Simulation summary

| formula | space group | system | method | result |
|---|---|---|---|---|
| beta-trisilicon tetranitride | - | interstitial Rh atom, charge 0, spin 1/2, about C1 symmetry, nucleus: N with 3 Si at 1.75 to 1.76 Å and 1 Rh at 2.41 Å, 2.41 Å from the atom with the most spin | HSE | ¹⁴N Fermi contact hyperfine constant 17.4 MHz; dipolar hyperfine coupling T of ¹⁴N (A∥ = A_iso + 2T) 3.23 MHz; ¹⁴N nuclear quadrupole coupling constant -1.56 MHz; nuclear quadrupole coupling asymmetry η 0.24; Voronoi spin population of the atom 0.059 electrons; local s-channel spin population (PAW-sphere projection) 0.006 electrons |
| AlN (aluminium nitride) | - | Li-Ti pair (Li_Al–Ti_Al), charge 0, spin 1/2, about Cs symmetry, nucleus: N with 3 Al at 1.89 Å and 1 Li at 2.34 Å, with the most spin | HSE | ¹⁴N Fermi contact hyperfine constant 21.5 MHz; dipolar hyperfine coupling T of ¹⁴N (A∥ = A_iso + 2T) 34.9 MHz; ¹⁴N nuclear quadrupole coupling constant 5.48 MHz; nuclear quadrupole coupling asymmetry η 0.00; Voronoi spin population of the atom 0.748 electrons; local s-channel spin population (PAW-sphere projection) 0.017 electrons |
| h-boron nitride | P63/mmc | Be-Be pair (Be_B–Be_B), at the measured lattice, charge +1, spin 3/2, about C1 symmetry, nucleus: N with 2 B at 1.46 Å and 1 Be at 1.67 Å, 2.55 Å from the atom with the most spin | DD-PBE0 on HSE06 geometries | ¹⁴N Fermi contact hyperfine constant 9.77 MHz; dipolar hyperfine coupling T of ¹⁴N (A∥ = A_iso + 2T) 10.5 MHz; ¹⁴N nuclear quadrupole coupling constant 4.55 MHz; Voronoi spin population of the atom 0.650 electrons |
| GaN (gallium mononitride) | - | Cd-In pair (Cd_Ga–In_Ga), charge +1, spin 1, about C1 symmetry, nucleus: N with 3 Ga at 1.94 to 1.96 Å and 1 Cd at 2.19 Å, with the most spin | HSE | ¹⁴N Fermi contact hyperfine constant 7.87 MHz; dipolar hyperfine coupling T of ¹⁴N (A∥ = A_iso + 2T) 10.1 MHz; ¹⁴N nuclear quadrupole coupling constant 2.70 MHz; nuclear quadrupole coupling asymmetry η 0.14; Voronoi spin population of the atom 0.440 electrons; local s-channel spin population (PAW-sphere projection) 0.012 electrons |